Compound, Symmetry, Theory, Result
K₃Bi₃US₈, R3̄m, r2SCAN+rVV10 shifted to the HSE06 gap, calculated blueshift of the absorption onset from the bandgap 0.70 eV; energy at which direct absorption first reaches 10 per micrometre 4.18 eV; direct optical absorption coefficient α at λ = 589 nm 0.00 per μm; η_max of an ideal 0.5 μm thick solar cell (direct transitions only) 4.6 %
Ba3Ga2N4, Pnna, DFT-r2SCAN, bulk modulus 80 GPa
Pb₂BiIrO₈, Cmmm, DFT-r2SCAN, formation enthalpy -0.95 eV per atom
CoPt₆Zn₅, Immm, DFT-r2SCAN, magnetization M 0.00 μB per atom
Mg4NiSn, Immm, DFT-r2SCAN, unscreened free-electron (Drude) plasma energy 3.21 eV; lowest of the three principal unscreened plasma energies 2.85 eV; first (lowest) plasmon energy 12.29 eV; plasmonic quality factor −ε1/ε2 at 633 nm 0.32; solar energy absorption of an opaque layer 34 %; fraction of daylight transmitted by a 10-nm-thick film 14 %
Sc6SiAs2Te3, C2/m, DFT-r2SCAN, real part of the dielectric constant at a wavelength of 633 nm 7.0; absorptive part ε2 of the complex permittivity for 633 nm light 11
NaAsTe₂, C2, r2SCAN+rVV10, shortest As–Te distance 2.61 Å; shortest Na–Te distance 3.06 Å
ordered Zr₀.₅Ti₀.₅Pd₃, P4/mmm, DFT-r2SCAN, number of 4d electrons per zirconium atom in filled states 2.8; barycentre of the filled part of the Zr 4d band referenced to the Fermi energy -3.86 eV; number of 3d electrons per titanium atom in filled states 2.6; barycentre of the filled part of the Ti 3d band referenced to the Fermi energy -3.06 eV; number of 4d electrons per palladium atom in filled states 9.3; barycentre of the filled part of the Pd 4d band referenced to the Fermi energy -3.89 eV